the gas-phase reaction WMeCl5 → WCl5 + Me by r2SCAN-D4//PBE0-D3(BJ) (remark: spin-orbit coupling is treated only roughly) => bond dissociation enthalpy at 298 K 98.3 kJ/mol
monoclinic (P21/c) ZrO2 with Ce on 6.25% of the cation sites, clamped to the polar phase's (111) plane at +1% biaxial strain, in its own lowest orientation, one quasi-random Zr30Ce2O64 cell by r2SCAN+rVV10 (remark: not checked against measurements) => minimum pseudocubic lattice parameter 4.984 Å, intermediate axis length of the pseudocubic unit cell 5.122 Å, longest pseudocubic axis 5.340 Å
reaction W(CH₃)* + O* → W(CH₂)* + OH* on the W(110) surface by optB88-vdW//rev-vdW-DF2 (remark: the same calculation in rev-vdW-DF2 missed its lab check) => activation energy relative to the separately adsorbed reactants 1.44 eV
clean (0001) surface of cobalt in comparison with amorphous SiO₂ bearing 4.1 OH per square nanometer, initial uptake of tricarbonyl(trimethylenemethane)ruthenium after the inhibitor 3-hexyne (100 Pa; a layer with a one-molecule gap in each cell wherever it stays), precursor at 10 Pa by transition-state theory on optB88-vdW//r2SCAN+rVV10 (no better than guessing on published processes) (remark: r2SCAN+rVV10 missed its lab check on sticking probabilities; first steps on ideal surfaces, not a film's selectivity; one patch of a glass that a learned potential made; the limits are for a further step that takes 1 s or no time; the reference surface relaxed to a lower form; the slab has a lower form; this approach missed its lab check on selectivity; uptake on Co(0001) is rough) => lower limit of log_10[R_uptake(Co(0001))/R_uptake(SiO₂)] at 250 °C 0.0, lower limit of log_10[R_uptake(Co(0001))/R_uptake(SiO₂)] at 350 °C 0.1, upper limit of log10 of the uptake rate on Co(0001) over that on SiO₂ at 250 °C 2.3, upper limit of log10 of the uptake rate on Co(0001) over that on SiO₂ at 350 °C 4.0
indium gallium zinc oxide (ZnInGaO₄) (R3m, rhombohedral), oxygen monovacancy (V_O), ordered model, (1 Ga + 3 Zn)-coordinated O site, charge +2, no free-carrier scattering, 1e20 defects/cm³ by PBEsol (partly with r2SCAN force constants) + T-matrix and Boltzmann transport (remark: the same calculation in r2SCAN missed its lab check on dopants that give free carriers; the defect's scattering is probably a little low; the real, disordered material conducts heat much less well; a lower structure may have been missed; this charge state may not be the stable one) => κL (⊥ c, 300 K) 18.7 W m-1 K-1, κL ∥ c at 300 K 14.3 W m-1 K-1
amorphous phase of In-Ga-Zn-O with 5:1:6 cation stoichiometry, Zn atom (bonded to 4 O; to 5 O without the defect; 2.10 Å from the defect) at an O vacancy (charge 0; the missing O was bonded to 2 In and 2 Zn; nearest metals Zn at 2.1 Å, In at 2.3 Å, Zn at 2.3 Å, In at 2.5 Å and Zn at 2.9 Å) by LAK on r2SCAN geometries (remark: such values missed their lab check; a learned potential made the glass; it may ionize in a larger cell) => ⁶⁷Zn quadrupole coupling C_Q (eQV_zz/h) 24.3 MHz
an adlayer of atomic H on Ni/Si-terminated NiSi(010) (axes b < a < c), 1.16 nm² cell by harmonic free energies on rev-vdW-DF2 (remark: not checked against measurements; rough, and ignores reactions) => equilibrium adlayer density at 200 °C in 10 Pa H₂ 0.0 per nm², equilibrium adlayer density at 300 °C in 10 Pa H₂ 0.0 per nm², equilibrium adlayer density at 400 °C in 10 Pa H₂ 0.0 per nm²
quartz (silica) (P3₂21, trigonal), carbon interstitial (Cᵢ), charge +1, spin 1/2, about C1 symmetry, nucleus: O with 2 Si at 1.58 to 1.64 Å, 3.87 Å from the atom with the most spin by DD-PBE0 on HSE06 geometries (remark: a lower, rearranged state exists) => isotropic ¹⁷O HFCC -12.1 MHz, ¹⁷O anisotropic hfi parameter (A∥ − a)/2 -4.25 MHz, ¹⁷O CQ -5.21 MHz, Voronoi spin population of the atom 0.022 electrons